When rock-salt LuBi (space group Fm-3m) is calculated with r2SCAN+rVV10, the magnetization M is 0.00 μB/atom. We ran HSE06+D3 on MoSnO2 (space group C2/m, no. 12) and found that its magnetization M is 0.00 μB/atom. We ran r²SCAN on MgFeIr (space group Imma) and found that its magnetization M is 0.00 μB/atom. We ran r²SCAN on SnNi2Pu2 (space group P4/mbm, no. 127) and found that its magnetization M is 0.00 μB/atom. We ran r²SCAN on V4CsS8 (space group C2, no. 5) and found that its magnetization M is 0.00 μB/atom. When TaPd (space group P4/nmm) is calculated with r²SCAN, the magnetization M is 0.00 μB/atom. When Sn8Sr7BaF48 (space group Fm-3m, no. 225) is calculated with r2SCAN0, the magnetization M is 0.00 μB/atom. We ran r²SCAN on ordered Hg0.25Zn0.75S (space group Pmn2_1, no. 31) and found that its magnetization M is 0.00 μB/atom.